Calculated properties

| formula | symmetry | system | theory | remark | result |
|---|---|---|---|---|---|
| cubic SrHfO3 | Pm-3m | - | GGA-PBE | - | CBM effective mass 0.49 m₀ |
| Zn$_{2}$Cd$_{3}$CaS$_{6}$ | P3m1 | - | GGA-PBEsol | - | cell volume per atom 23.6 Å3/atom |
| SnZnSe$_{2}$ | Pm | - | GGA-PBEsol | - | cell volume per atom 25.7 Å3/atom |
| MoK$_{3}$I$_{6}$ | Fm$\bar{3}$m | - | HSE06@PBE | - | net spin moment 0.30 Bohr magnetons per atom |
| Zr$_{2}$PbSnO$_{6}$ | Pmm2 | - | MACE-MPA-0 (machine-learned potential) | - | minimum optical phonon frequency ω$_{min}$ at the Γ point (imaginary modes negative) -79.62 1/cm |
| SnMgSiGeN4 | Cm | +2% biaxial strain in the (001) plane | mBJ | - | calculated band gap 2.07 eV |
| MnCd$_{2}$SeTe$_{2}$ | Imm2 | -1% equibiaxial strain in (001) | r²SCAN | - | largest local spin magnetic moment μ$_{spin}$ 4.294 Bohr magnetons |
| Ni$_{4}$GeSi$_{3}$ | R3 | - | GGA-PBEsol | - | unit-cell parameter a 6.360 angstrom; c 7.897 angstrom; crystallographic density D$_{x}$ 7.053 g/cm³; mean nearest-neighbour distance 2.360 angstrom |
| BeCdSeTe | Pmm2 | - | PET-OMat-S+D3(BJ) (machine-learned potential) | without LO-TO splitting | highest-frequency Γ mode without LO–TO splitting 474 1/cm |
| NaLiIr2O4 | P2/m | +2.4% biaxial strain in the (010) plane, other dimensions held | SevenNet-0 (machine-learned potential) | - | elastic strain energy 7.404 meV per atom; avg. in-plane stress (+ = tension) 4.305 GPa |
| Nb$_{2}$LiNaO$_{6}$ | R3 | - | PBE0@PBE | - | calculated minimum vertical band gap 5.793 eV |
| CdZnTe2 | P3m1 | +0.75% biaxial strain in the (0001) plane | bond-order (force field) | - | cell volume per atom 31.0 Å3/atom |